{"formula": "(1 0 0)-oriented PdZr2Si2 surface", "sg": "Immm", "case": "thickness t = 5.7 Å", "xc": "SG4", "D(E) averaged from about 0.2 eV below to about 0.2 eV above E_F [states/eV per atom]": 0.685}
{"formula": "(0 1 0)-oriented InAg2Au6 surface", "sg": "C2/m", "case": "thickness t = 4.2 Å", "xc": "HSE06", "remark": "doubtful", "D(E) averaged from about 0.2 eV below to about 0.2 eV above E_F [states/eV per atom]": 0.263}
{"formula": "Sn2Si7C", "sg": "R3m", "case": "(11-20) surface, 5.8 Å film", "xc": "r²SCAN", "D(E) averaged from about 0.2 eV below to about 0.2 eV above E_F [states/eV per atom]": 0.286}
{"formula": "(11-20)-oriented ordered LaTe0.75S0.25 surface", "sg": "R-3m", "case": "thickness t = 8.7 Å", "xc": "HSE06", "D(E) averaged from about 0.2 eV below to about 0.2 eV above E_F [states/eV per atom]": 0.526}
{"formula": "Au4PdSc", "case": "(010) slab, thickness: approx. 9 Å, indexing: ordered cell, substitution: Zn for outermost Au", "xc": "PBEsol", "D(E) averaged from about 0.2 eV below to about 0.2 eV above E_F [states/eV per atom]": 0.532}
{"formula": "La5As4Bi", "sg": "I4/mmm", "xc": "rev-vdW-DF2", "D(E) averaged from about 0.2 eV below to about 0.2 eV above E_F [states/eV per atom]": 0.099}
{"formula": "(1 0 0)-oriented SnTa8 surface", "sg": "I4/mmm", "case": "thickness t = 4.9 Å", "xc": "r²SCAN", "D(E) averaged from about 0.2 eV below to about 0.2 eV above E_F [states/eV per atom]": 0.715}
{"formula": "(1 0 0)-oriented CuBaGe3 surface", "sg": "I4mm", "case": "thickness t = 4.5 Å", "xc": "r²SCAN", "D(E) averaged from about 0.2 eV below to about 0.2 eV above E_F [states/eV per atom]": 0.567}
{"formula": "(0 0 1)-oriented Au2Nb surface", "sg": "Cmcm", "case": "thickness t = 9.6 Å", "xc": "PBEsol", "remark": "doubtful: the cells may differ in a second way, such as a distortion that only some of them made, so their differences needn't come from the stated change", "D(E) averaged from about 0.2 eV below to about 0.2 eV above E_F [states/eV per atom]": 0.528}
{"formula": "Mg3PdGa2Al3", "sg": "P-62m", "xc": "r²SCAN", "D(E) averaged from about 0.2 eV below to about 0.2 eV above E_F [states/eV per atom]": 0.339}
{"formula": "(11-20)-oriented CuCoO3 surface", "sg": "R-3", "case": "thickness t = 9.7 Å", "xc": "r²SCAN", "D(E) averaged from about 0.2 eV below to about 0.2 eV above E_F [states/eV per atom]": 0.322, "degree of spin polarisation around E_F [%]": -89.50, "maximum site-projected spin moment [Bohr magnetons]": 0.797}
{"formula": "(0 0 1)-oriented Co7Ti2 surface", "sg": "Fmmm", "case": "thickness t = 17.4 Å", "xc": "r²SCAN", "remark": "doubtful", "D(E) averaged from about 0.2 eV below to about 0.2 eV above E_F [states/eV per atom]": 0.928, "degree of spin polarisation around E_F [%]": -47.25, "maximum site-projected spin moment [Bohr magnetons]": 1.903}
{"formula": "(10-11)-oriented Ni8Ta5 surface", "sg": "R-3m", "case": "thickness t = 8.1 Å", "xc": "vdW-DF3-opt2", "D(E) averaged from about 0.2 eV below to about 0.2 eV above E_F [states/eV per atom]": 1.080}
{"formula": "Co2CaSiP", "sg": "I4mm", "xc": "LDA", "D(E) averaged from about 0.2 eV below to about 0.2 eV above E_F [states/eV per atom]": 0.648}
{"formula": "(0 1 0)-oriented WHf3C4 surface", "sg": "C2/m", "case": "thickness t = 6.4 Å", "xc": "r2SCAN+SOC", "D(E) averaged from about 0.2 eV below to about 0.2 eV above E_F [states/eV per atom]": 0.368}
{"formula": "Y4CS3", "sg": "I4/mmm", "xc": "HSE06", "D(E) averaged from about 0.2 eV below to about 0.2 eV above E_F [states/eV per atom]": 0.261}
{"formula": "YRu2Ge2", "sg": "I4/mmm", "case": "(100) surface, 8.4 Å film", "xc": "WC", "D(E) averaged from about 0.2 eV below to about 0.2 eV above E_F [states/eV per atom]": 0.886}
{"formula": "(0 0 1)-oriented WTa2 surface", "sg": "I4/mmm", "case": "thickness t = 19.5 Å", "xc": "r2SCAN+SOC", "D(E) averaged from about 0.2 eV below to about 0.2 eV above E_F [states/eV per atom]": 0.782}
{"formula": "GaInYN3", "case": "(100) slab, thickness: approx. 11 Å, indexing: ordered cell, substitution: As for outermost N", "xc": "PBEsol", "D(E) averaged from about 0.2 eV below to about 0.2 eV above E_F [states/eV per atom]": 0.099}
{"formula": "(10-11)-oriented Ga8Pt6Ge surface", "sg": "R-3", "case": "thickness t = 11.8 Å", "xc": "r2SCAN+SOC", "D(E) averaged from about 0.2 eV below to about 0.2 eV above E_F [states/eV per atom]": 0.317}
{"formula": "GaCuAu4", "sg": "Cmmm", "xc": "r2SCAN+D3(BJ)-ATM", "D(E) averaged from about 0.2 eV below to about 0.2 eV above E_F [states/eV per atom]": 0.281}
{"formula": "V4NiGa", "sg": "Cmmm", "xc": "MVS", "D(E) averaged from about 0.2 eV below to about 0.2 eV above E_F [states/eV per atom]": 0.660}
{"formula": "(0 0 1)-oriented PtNbGe surface", "sg": "Pnma", "case": "thickness t = 7.5 Å", "xc": "TM", "D(E) averaged from about 0.2 eV below to about 0.2 eV above E_F [states/eV per atom]": 0.731}
{"formula": "(0001)-oriented AlCo2Fe2 surface", "sg": "R-3m", "case": "thickness t = 4.1 Å", "xc": "PBEsol", "D(E) averaged from about 0.2 eV below to about 0.2 eV above E_F [states/eV per atom]": 0.725, "degree of spin polarisation around E_F [%]": -44.25, "maximum site-projected spin moment [Bohr magnetons]": 2.827, "MAE per atom (> 0 for easy axis) [meV per atom]": -0.031, "magnetocrystalline anisotropy energy per unit film area (positive for an easy axis) [mJ/m²]": -0.181, "local orbital moment on the most magnetic species [Bohr magnetons]": 0.062}
{"formula": "Ga3CoZr2", "case": "(10-10) slab, thickness t ≈ 9 Å (ordered-cell indices)", "xc": "LDA", "D(E) averaged from about 0.2 eV below to about 0.2 eV above E_F [states/eV per atom]": 0.909}
{"formula": "Ti2Zr2C3N", "sg": "R-3m", "xc": "OFR2", "D(E) averaged from about 0.2 eV below to about 0.2 eV above E_F [states/eV per atom]": 0.239}
{"formula": "(1 0 0)-oriented MoZr2N3 surface", "sg": "C2/m", "case": "thickness t = 11.4 Å", "xc": "r²SCAN", "D(E) averaged from about 0.2 eV below to about 0.2 eV above E_F [states/eV per atom]": 0.356}
{"formula": "Sc2ZrIn", "sg": "I-4m2", "case": "(100) surface, 8.7 Å film", "xc": "SCAN+rVV10", "D(E) averaged from about 0.2 eV below to about 0.2 eV above E_F [states/eV per atom]": 1.351}
{"formula": "(1 0 0)-oriented NiV8 surface", "sg": "I4/mmm", "case": "thickness t = 13.0 Å", "xc": "PBEsol", "remark": "doubtful: the cells may be in different spin or electronic states, so their differences needn't come from the stated change", "D(E) averaged from about 0.2 eV below to about 0.2 eV above E_F [states/eV per atom]": 1.162}
{"formula": "CaPt2AlSi", "sg": "P4/nmm", "xc": "N12", "D(E) averaged from about 0.2 eV below to about 0.2 eV above E_F [states/eV per atom]": 0.571}
{"formula": "Al2GaCa", "case": "(001) slab, thickness: approx. 11 Å, indexing: ordered cell, substitution: In for outermost Al", "xc": "PBEsol", "remark": "doubtful", "D(E) averaged from about 0.2 eV below to about 0.2 eV above E_F [states/eV per atom]": 0.455}
{"formula": "(0 1 0)-oriented AuCaSr2 surface", "sg": "Pnma", "case": "thickness t = 15.5 Å", "xc": "HSE12s", "D(E) averaged from about 0.2 eV below to about 0.2 eV above E_F [states/eV per atom]": 0.818}